DFT results

According to r²SCAN+rVV10, an unsupported 4-cation-layer (111) slab cleaved from ferroelectric o-HfO2 (Pca21) (bare slab, polar direction along c) (remark: not checked against measurements) has an interlayer spacing between cation layers 1 and 2 (numbered from the positively polarized surface) of 2.945 Å, an interlayer spacing between cation layers 2 and 3 (numbered from the positively polarized surface) of 2.955 Å and an interlayer spacing between cation layers 3 and 4 (numbered from the positively polarized surface) of 2.942 Å.

According to r²SCAN+rVV10, a vacuum-separated ZrO2 (111) slab containing 3 cation layers and constructed from the monoclinic structure (space group P21/c) (clean slab) (remark: not checked against measurements) has a cation interlayer distance d_1,2, counted from the surface and averaged over the two sides of the slab of 2.829 Å.

According to r²SCAN+rVV10, an unsupported 8-cation-layer Hf0.5Zr0.5O2 (100) slab cleaved from the tetragonal P42/nmc phase (orientation given in the axes of a 3.6 × 3.6 × 5.2 Å cell, Hf planes alternating with Zr planes, 3 H2O per surface, in-plane cell area 37 Å²) (remark: not checked against measurements; it may have no barrier to the lower form; only metastable) has a cation interlayer distance d_1,2, counted from the surface and averaged over the two sides of the slab of 1.501 Å, a cation interlayer distance d_2,3, counted from the surface and averaged over the two sides of the slab of 1.998 Å, a cation interlayer distance d_3,4, counted from the surface and averaged over the two sides of the slab of 1.683 Å and a cation interlayer distance d_4,5, counted from the surface and averaged over the two sides of the slab of 1.883 Å.